Calculated properties

| Crystal | Space group | Case | Method | Remark | Result |
|---|---|---|---|---|---|
| 2×1-reconstructed Si(001), otherwise H-terminated | - | reaction In(CH3)3(g) → In(CH3)2* + CH3* (dissociative adsorption) at neighbouring atoms of two dimers in one row (bare Si and bare Si), 2.36 nm² cell | RPBE//r2SCAN+rVV10 | not checked against measurements | reaction energy (from the separated reactants to the product) -2.48 eV |
| bare (110)-oriented tungsten surface | - | C atom (in C8H21N2Si; bonded to 2 H, N and C; C-N 1.49 Å, C-C 1.51 Å) of reacted SiH2(NEt2)2 (split into C8H21N2Si (on W) and H (on W)), coverage 0.67 per nm² | r2SCAN ΔSCF on r2SCAN+rVV10 geometries | its lab check passed, but had no case like this; other products may be lower | core-level C 1s binding energy (from the Fermi level, calibrated to one measured line) 285.91 eV |
| a-InGaZnO (In:Ga:Zn = 3:1:1) | - | O atom (bonded to 3 In and 1 Zn; 2.73 Å from the defect) at interstitial H (charge -1; as H on metal; nearest metals In at 1.8 Å, In at 2.3 Å, In at 2.7 Å, In at 3.0 Å and Ga at 3.2 Å) | HSE06 on r2SCAN geometries | such values missed their lab check; a learned potential made the glass; usually not the lowest form at this charge | quadrupole coupling C_Q of ¹⁷O 3.06 MHz |
| O_i in a-In-Ga-Zn-O (In:Ga:Zn = 1:1:4) | - | mean over sites | r²SCAN | a learned potential made the glass; not checked against measurements; it may sooner change its charge at some sites; a lower hop is often missed | lowest single-hop barrier (charge -2, the spare oxide ion moves on) 0.70 eV |
| antiparallel (AP) GaSe-type AlSe on ZrS2, stacked AbC AccA from bottom to top | - | sites lettered from the bottom, anions in capitals, strained to a common lattice | HSE06 on r2SCAN+rVV10 geometries | not checked against measurements | valence band maximum relative to the vacuum above (at 0.28 of the way from Γ to K) -6.341 eV; share of the valence band maximum on layer 1 from the bottom 9 %; share of the valence band maximum on layer 2 from the bottom 91 %; conduction band minimum relative to the vacuum above (at M) -5.026 eV; share of the conduction band minimum on layer 1 from the bottom 99 %; share of the conduction band minimum on layer 2 from the bottom 1 % |
| bare Ni(111) | - | surface Ni atom (bonded to H and 9 Ni; level with the adsorbate-free surface's top heavy atom; one of 2 alike) beside reacted EtSH (split into C2H5S (on Ni) and H (on Ni)), coverage 1.20 per nm² | RPBE ΔSCF on r2SCAN+rVV10 geometries | its lab check passed, but had no case like this; its calibration, in a metal, may not carry over; other products may be lower; about the mean of a spin-split line | core-level Ni 2p3/2 binding energy (from the Fermi level, calibrated to one measured line) 851.89 eV |
| free-standing ZrO2 slab (parent phase: polar orthorhombic Pca21, orientation: (100), cation layers: 6) | - | polar axis c, 1×2 cell, bare, doped with 1 Be for Zr and 1 O vacancy per 51 Å² cell, dopants in the outermost cation layer | r2SCAN on r2SCAN+rVV10 geometries | not checked against measurements | solution energy (taking up wurtzite BeO and giving off monoclinic ZrO2) 0.368 eV per Be; change on doping in the vacuum-level step (face near the dopants minus far face) 0.08 eV |
| near-interfacial O_i defect in an a-SiO2/a-InGaZnO4 stack | - | 5.7 Å into the amorphous InGaZnO4 from interface 1, bonded to 1 In + 1 O + 1 Zn at charge +2, bonded to 2 Ga + 1 In + 1 Zn at charge -2 | HSE | one site in one model; a metastable level; not converged with the cell's size; an unsure charge correction; its depth differs with its charge; this method missed its lab check | transition level above valence band of amorphous InGaZnO4 (+2/+1) 1.53 eV; transition level below conduction band of amorphous InGaZnO4 (+2/+1) 1.09 eV; transition level above valence band of amorphous SiO2 (+2/+1) 2.71 eV; transition level below conduction band of amorphous SiO2 (+2/+1) 4.76 eV |
| cubic ZnSe | - | Cl–Li defect pair (Cl_Se–Li_Zn), charge 0, atom: Se with 3 Zn at 2.41 to 2.42 Å and 1 Li at 2.48 Å, 2.5 Å from the defect | PBEsol ΔSCF on r2SCAN geometries | such values missed their lab check, which had only other elements | core-level Se 3d binding-energy shift (relative to the perfect crystal) -0.39 eV |
| α-quartz SiO2(0001) with 9.7 geminal silanols per nm², then OH replaced by Cl at 9.7 per nm² | - | recoil ejection of OSiCl3 from the surface, kick along the outward normal to the group OSiCl3 as a whole, which has 1 O-Si bond to the surface and whose O lies 2.95 Å below the highest atom, 1.44 nm² cell at 0 K, one trajectory after a recoil of 21.11 eV | r2SCAN molecular dynamics | - | force pulling the OSiCl3 back (at 100.59 fs) 0.52 eV/Å; force pulling the OSiCl3 back (at 122.88 fs) 0.00 eV/Å; force pulling the OSiCl3 back (at 145.61 fs) 0.00 eV/Å |
| clean (100) surface of germanium with p(2×2) ordering of buckled dimers | - | C atom (bonded to 3 H and Si; one of 3 alike) of intact adsorbed SiMe3(OMe), coverage 0.78 per nm² | HSE06 ΔSCF on r2SCAN+rVV10 geometries | not checked against measurements | core-level C 1s binding-energy shift (relative to C bonded to 3 H and Si in gaseous SiMe3(OMe)) -0.53 eV |
| Pd(111) with 1.0 Cl/nm² on the terrace | - | etch step *Pd + *Cl → PdCl(g) (the Pd is an adatom, and takes Cl from the terrace), 1.05 nm² cell | transition-state theory on RPBE//r2SCAN+rVV10 | not checked against measurements; its electronic state is in doubt; the products lie above the transition state; the saddle may be that of another motion | log10 of the rate constant of crossing the barrier in s⁻¹ (25 °C) 10.8; log10 of the rate constant of crossing the barrier in s⁻¹ (250 °C) 11.5; log10 of the rate constant of crossing the barrier in s⁻¹ (600 °C) 11.8 |
| a single Rh adatom at a close-packed step of Au(100) | - | - | transition-state theory on r2SCAN+rVV10 | this method missed its lab check on barriers; the adatom is metastable, as it's lower once it enters or rearranges the surface; functionals disagree on its spin; the prefactor is assumed, and may be tenfold off | rate per path of descending the step by exchange (25 °C) 370000 s⁻¹; rate per path of descending the step by exchange (100 °C) 9.5e+06 s⁻¹; rate per path of descending the step by exchange (250 °C) 3.9e+08 s⁻¹; rate per path of descending the step by exchange (400 °C) 3e+09 s⁻¹ |
| uncovered RuO2(110) surface | - | reaction N2H4 → NHNH2* + H* (dissociative adsorption), 1.18 nm² cell | transition-state theory on rev-vdW-DF2//r2SCAN+rVV10 | r2SCAN+rVV10 missed its lab check on barriers; its electronic state is in doubt; r2SCAN+rVV10's magnetism here may be an artefact | log10 of the rate constant of crossing the barrier in s⁻¹ (from the adsorbed state, 100 °C) 10.5; log10 of the rate constant of crossing the barrier in s⁻¹ (from the adsorbed state, 200 °C) 11.0; log10 of the rate constant of crossing the barrier in s⁻¹ (from the adsorbed state, 300 °C) 11.3; log10 of the rate constant of crossing the barrier in s⁻¹ (from the adsorbed state, 400 °C) 11.5 |
| orthorhombic HfO2 | Pca21 | In substitutional on Hf (In_Hf), net spin 1 μB at charge 0 and 0 μB at charge -1 | HISS | the same atoms are lower as another defect | mass-weighted displacement ΔQ between the charge states (0/-1) 3.56 amu^½ Å; largest displacement of an atom between the charge states (0/-1) 0.17 Å |
| gas-phase abstraction Ru(cod)(CO)3 + CH3 → Ru(cyclo[CH2CH2CHCHCH2CHCHCH])(CO)3 + CH4 | - | cod: 1,5-cyclooctadiene | ωB97X-D3(BJ) | - | activation entropy at 298 K and 1 bar (from separated reactants, doublet path) -133.2 J/(mol K); zero-point contribution to the activation enthalpy (from separated reactants, doublet path) -3.9 kJ/mol |
| cubic RuAl | Pm-3m | interstitial C (C_i), CsCl type structure, 108-site supercell | r²SCAN | - | highest principal value of the elastic dipole tensor 18.6 eV |
| cubic CuBe(111) | Pm-3m | 15.4 Å slab, relaxed in the 1×1 cell, cut between atomic planes 0.77 Å apart, with Cu outermost on one side and Be on the other, on the side cut with Be outermost, for the Cu atom 2.15 Å below the outermost atom | r²SCAN | - | outward displacement from the bulk site -0.08 Å; lateral displacement from the bulk site 0.00 Å; Bader charge -1.26 e; shortest Cu-Be distance 2.151 Å |
| HCOOH(ads) → HCOO(ads) + H(ads) on Ru(10-15) with 1.2 nm⁻² of preadsorbed 2,4-dimethylpentadienyl | - | 1.69 nm² cell, dmpd: 2,4-dimethylpentadienyl | harmonic transition-state theory on optB88-vdW//rev-vdW-DF2 | the same calculation in rev-vdW-DF2 missed its lab check on clean surfaces' barriers | log10 of the forward rate constant in s⁻¹ (200 °C) 11.2; log10 of the forward rate constant in s⁻¹ (300 °C) 11.7; log10 of the forward rate constant in s⁻¹ (400 °C) 12.1; log10 of the backward rate constant in s⁻¹ (300 °C, per site at unit coverages) -1.0 |
| monoclinic Ga2O3 | - | Fe–Zn defect pair (Fe_Ga–Zn_Ga), charge -1, spin 5/2, on the Ga site with 4 O at a mean 1.84 Å and the Ga site with 6 O at a mean 2.00 Å, about C1 symmetry, nucleus: O with 1 Fe at 1.88 Å, 1 Ga at 1.89 Å and 1 Zn at 1.93 Å, 1.88 Å from the atom with the most spin | HSE | - | principal ¹⁷O hyperfine value (smallest in size) -9.08 MHz; principal ¹⁷O hyperfine value (middle in size) -13.3 MHz; principal ¹⁷O hyperfine value (largest in size) -18.8 MHz; core-polarization part of the isotropic ¹⁷O hyperfine coupling 5.50 MHz |
| reaction CoCp2(g) + 10 H2O2(g) → Co(s) + 10 CO2(g) + 15 H2(g) | - | - | optB88-vdW//rev-vdW-DF2 | this method missed its lab check, putting depositions too far uphill | electronic reaction energy -27.58 eV; reaction free energy with each gas at 1 bar (200 °C) -38.00 eV; reaction free energy with each gas at 1 bar (300 °C) -39.59 eV; reaction free energy with each gas at 1 bar (400 °C) -41.21 eV |
| amorphous In-Ga-O with In:Ga = 3:1 | - | Ga atom (bonded to 4 O; 3.29 Å from the defect) at an O vacancy holding one H (charge -1; as H on metal; the missing O was bonded to 3 In and 1 Ga; nearest metals In at 1.9 Å, In at 2.0 Å, Ga at 2.1 Å, In at 2.7 Å and Ga at 3.7 Å) | LAK on r2SCAN geometries | such values missed their lab check; a learned potential made the glass; it may ionize in a larger cell; metals trap two of the electrons, and in HSE06 such forms are almost never as stable as charge +1 | quadrupole coupling C_Q of ⁷¹Ga 21.7 MHz |
| F-modified m-ZrO2(001) with 7.5 nm⁻² bridge-bonded F, after 2:1 F-for-O substitution of 0.9 O nm⁻² | - | 1.07 nm² cell | HSE06//r2SCAN+rVV10 | a rebuilt layer, which a real surface needn't reach | shift of the vacuum level from the unmodified surface (against the potential deep in the slab) 0.31 eV |
| β-Si3N4(0001) with a mixed termination of 6.0 OH nm⁻² and 6.0 NH nm⁻² | - | etch step (*N)2(*NH)Si(OH) + HF(g) + NH3(g) → (*N)(*NH)SiF(OH) + *NH + NH3(g) (HF breaking the Si-N back bond (to *N), with NH3 as the proton's relay), 1.50 nm² cell | rev-vdW-DF2//r2SCAN+rVV10 | r2SCAN+rVV10 missed its lab check on barriers; a higher saddle may lie on the way; the saddle covers only a later part of the step; the saddle covers only part of the step; the surface is metastable, as it has a lower form | reverse barrier (from the adsorbed products) 0.24 eV |
| alpha-GaN | - | Ca–Mn defect pair (Ca_Ga–Mn_Ga), charge -1, spin 2, about Cs symmetry, nucleus: N with 1 Mn at 1.87 Å, 2 Ga at 1.91 Å and 1 Ca at 2.26 Å, 1.87 Å from the atom with the most spin | r2SCAN on HSE06 geometries | - | quadrupole coupling eQVzz/h of ¹⁴N -2.14 MHz; net spin on the atom (in its Voronoi cell) -0.017 electrons |
| In substituting for Hf near the a-HfO2/a-In2O3 interface | - | 1.3 Å into the amorphous HfO2 from interface 1, at a site bonded to 6 O | TASK | one site in one model; shallow levels aren't counted | stable charge with the Fermi level at the VBM of amorphous In2O3 1 e; stable charge with the Fermi level at the CBM of amorphous In2O3 -1 e |
| gaseous Co(CF3)(CO)3 | - | name: tricarbonyl(trifluoromethyl)cobalt | ωB97X-D3(BJ) | a ground state's spin is unsure | Hirshfeld charge on the Co atom 0.00 e; Hirshfeld charge on the trifluoromethyl ligand -0.23 e; least positive Hirshfeld charge on one carbonyl ligand 0.06 e; most positive Hirshfeld charge on one carbonyl ligand 0.08 e |
| Si–H bond scission by HF(aq) in the Si(SiH3)3–H cluster model of Si | - | 1 further explicit water, etchant at 1 mol/L, direct path with no adduct | PBE0-D3(BJ)/SMD//B3LYP-D4 | this method missed its lab check | Gibbs energy of the reactant complex relative to the separated reactants (25 °C) 21.4 kJ/mol; Gibbs energy of the transition state relative to the separated reactants (Si-F forms, Si-H breaks and 2 H transfers, 25 °C) 150.2 kJ/mol; Gibbs energy of the product complex relative to the separated reactants (25 °C) -10.1 kJ/mol |
| O-O bond scission in adsorbed O2 to give 2 O* on Rh(111) precovered by 6.0 P nm⁻² | - | 1.01 nm² cell | RPBE//rev-vdW-DF2 | no saddle, as the path falls straight to the products; a reactant or product has no intact minimum | energy of the proposed path's top above the separately adsorbed products 3.82 eV; energy of the proposed path's top relative to the gas-phase reactant -0.65 eV |
| amorphous In-Zn-O with In:Zn = 5:1 | - | In atom (bonded to 6 O; 3.83 Å from the defect) at an O vacancy holding two H (charge 0; as two H on metals; the missing O was bonded to 3 In; nearest metals In at 2.0 Å, In at 2.1 Å, In at 2.2 Å, In at 3.3 Å and Zn at 3.3 Å) | r²SCAN | such values missed their lab check, which had only other elements; a learned potential made the glass | quadrupole coupling C_Q of ¹¹⁵In -318 MHz; field-gradient asymmetry η 0.45 |
| CH2CH2NH2 adsorbed on Co/Si-terminated CoSi2(110) | - | - | rev-vdW-DF2 | - | net Bader charge on the adsorbate -0.49 e; work function change on adsorption (one adsorbate per 1.21 nm²) -0.88 eV; highest harmonic wavenumber of the adsorbate 3409 cm-1 |
| CO adsorbed on Si-terminated IrSi(011) (axes b < a < c) precovered with 15.3 Si per nm² | - | 1.57 nm² cell | RPBE//rev-vdW-DF2 | the same calculation in rev-vdW-DF2 missed its lab check on clean surfaces; the surface itself rearranges; the layer is metastable | adsorption energy (negative if bound) -0.20 eV; change in adsorption energy from the clean surface (positive if weaker) 0.88 eV |